{"formula": "clean RuAl(110) slab", "case": "W atom (in Cl3OW; bonded to O and 3 Cl, and to 2 Ru and Al of the surface) of reacted WOCl4 (split into Cl3OW (on Al and Ru) and Cl (on Al and Ru)), at a coverage of 1.00/nm²", "xc": "r²SCAN+rVV10", "remark": "other products may be lower", "length of the W–O bond [Å]": 1.77, "shortest W-Cl bond distance [Å]": 2.29, "largest bond length d(W–Cl) [Å]": 2.87, "shortest W–Ru_surf bond distance [Å]": 2.41, "maximum W–Ru bond distance to the substrate [Å]": 2.60, "W(adsorbate)-Al(surface) bond distance [Å]": 3.20}